## Au1 Ba2 Bi1 (Fm$\bar{3}$m)
evGW0 results
calculated band gap: 1.03 eV

## B1 Ho2 Pt6 (R$\bar{3}$m)
r2SCAN results
resistivity at 300 K: 32.8 μΩ cm

## Ba1 Sb2 Zn2 (Pnma)
PBEsol results
net moment: 0.00 μB per atom

## Mg1 Th1 (P4/nmm)
PBEsol results
shear modulus: 30 GPa
Young's modulus: 74 GPa

## Mg1 O4 Zn3 (Pmn2$_{1}$)
r²SCAN+rVV10 results
energy of formation: -1.98 eV per atom

## Pd5 Y3 (Cmcm)
r2SCAN results
density: 8.43 g/cm³
energy above competing phases: -12 meV/atom
cohesive energy: 5.04 eV/atom
states at Fermi level: 0.35 per eV per atom

## CaNb3O6 (Immm)
HSE06 results
calculated band gap: 0.50 eV

## In2 P4 Sn1 Zn1 (I$\bar{4}$2m)
an optimally tuned hybrid (PBE-based, with a spin-orbit correction) results
calculated excess of the least direct gap over the band gap, by the optimally tuned hybrid: 0.00 eV

## Cu2 Mg1 S2 Se2 Si1 (C2)
r²SCANh results
electronic permittivity: 6.02
lowest optical vibration at Γ: 74 cm⁻¹
highest vibration at Γ, with the longitudinal shift: 528 cm⁻¹

## RbAg2AsS4 (I222)
r²SCANh results
energy of formation: -0.50 eV per atom

## Lu2Mo4O15 (P21/c)
r2SCAN results
net moment: 0.00 μB per atom

## tetragonal diplatinum silicide
PBEsol results
bulk modulus: 231 GPa

## Ge1 Ir3 Pu2 (R$\bar{3}$m)
r2SCAN results
volume: 17.9 Å³ per atom

## BaSnS2 (P21/c)
an optimally tuned hybrid with spin-orbit coupling results
calculated band gap: 2.74 eV
experimental value: band gap 2.4 eV (monoclinic)

## Au1 Bi8 Pt3(0001) surface (R$\bar{3}$)
r2SCAN results
surface energy: 0.65 J/m²

## Hf3 Si1 (Cmcm)
r2SCAN results
net moment: 0.00 μB per atom

## Ir1 La5 Se4 (I4/mmm)
r2SCAN results
shear modulus: 35 GPa
Young's modulus: 90 GPa

## YHfN (P-6m2)
r2SCAN results
energy of formation: -1.14 eV per atom

## As1 Ga2 P1 (P$\bar{4}$m2), temperature: 300
Boltzmann equation in r²SCAN results
mean lattice thermal conductivity in r2SCAN at 300 K: 37.11 W/(m K)
lattice thermal conductivity in its worst direction at 300 K by the Boltzmann equation in r2SCAN: 30.63 W/(m K)
ratio of the best direction's lattice thermal conductivity to the worst's at 300 K by the Boltzmann equation in r2SCAN: 1.32
mean width of the phonons, as a share of their frequency, at 300 K by the Boltzmann equation in r2SCAN: 0.52 %
share of the lattice thermal conductivity that is tunnelling between modes at 300 K by the Boltzmann equation in r2SCAN: 0.21 %
experimental value: GaP0.5As0.5 (alloy, F-43m): thermal conductivity 0.14 W/(cm K), or 14 W/(m K) (polycrystal, 273 K, Te-, Se- or Si-doped, n = 2-4e18 cm-3)

## Zr3GaN (Cmcm)
r2SCAN results
resistivity at 300 K of a square wire 8 nm wide in r2SCAN, with any correction for spin-orbit coupling: 23.7 μΩ cm
Drude lifetime of the electrons at 300 K in r2SCAN, with any correction for spin-orbit coupling: 9.9 fs
phonon-limited resistivity at 77 K by Ziman's formula: 4.40 μΩ cm
plasma energy in r2SCAN, with any correction for spin-orbit coupling: 3.84 eV
rise of the phonon-limited resistivity with temperature at 300 K in r2SCAN, with any correction for spin-orbit coupling: 0.380 % per K
ratio of the highest to the lowest resistivity by direction in r2SCAN, with any correction for spin-orbit coupling: 5.23

## V2Si2O7 (P-1)
r²SCAN+U results
largest atomic moment: 1.55 μB
magnetisation: 0.00 T
lead of parallel spins over the best other order: -4 meV per magnetic atom

## Pb1 Te2 (P$\bar{3}$m1)
optB86b-vdW results
net moment: 0.00 μB per atom

## cesium dihydrogen phosphite (P2$_{1}$/c)
r2SCAN results
shear modulus: 7 GPa
Young's modulus: 18 GPa

## Bi1 Ga1 La1 Sb1 (C222$_{1}$)
r²SCAN+rVV10 results
bulk modulus: 61 GPa